Computed values

[TASK] near-interfacial H_i defect in an a-Y2O3/a-SiO2 stack, 2.0 Å into the amorphous SiO2 from interface 1, bonded to 1 O at charge +1, bonded to 1 Si at charge -1 (remark: one site in one model; includes a wider rearrangement of the stack; not converged with the cell's size; the same calculation in HSE06 missed its lab check): (+1/-1) charge transition level above the VBM of amorphous Y2O3 = 2.41 eV